compound & case & theory & remark & result \\
\hline
Si vacancy near the interface of a SiO2 layer on 4H-SiC(1-100) & depth 1.0 Å on the 4H-SiC side of interface 1, 3C+1O coordination & HSE06 hybrid DFT & one site in one model; the defect moves or rebonds away from this site; includes a wider rearrangement of the stack; this method missed its lab check; includes rebonding & ε_vert(+1 → 0) − E_VBM of 4H-SiC 2.83 eV; energy gained by relaxing the defect in charge state 0 from the geometry of charge state +1 1.24 eV; ε_vert(0 → +1) − E_VBM of 4H-SiC 0.58 eV; energy gained by relaxing the defect in charge state +1 from the geometry of charge state 0 1.01 eV; mass-weighted distortion ΔQ (+1/0) 8.3 amu^½ Å \\
near-interface hydrogen interstitial in Al2O3/4H-SiC(0001) & 2.5 Å into the 4H-SiC from interface 2, the C face, (000-1), of 4H-SiC against Al2O3, bonded to 1 C + 1 Si at charge +1, bonded to 1 C at charge -1 & HSE06 hybrid DFT & one site in one model; a metastable level; this method missed its lab check; includes rebonding & ε_vert(0 → -1) − E_VBM of 4H-SiC 3.12 eV; energy gained by relaxing the defect in charge state -1 from the geometry of charge state 0 1.31 eV; ε_vert(-1 → 0) − E_VBM of 4H-SiC 0.56 eV; energy gained by relaxing the defect in charge state 0 from the geometry of charge state -1 1.25 eV; mass-weighted distortion ΔQ (0/-1) 4.3 amu^½ Å \\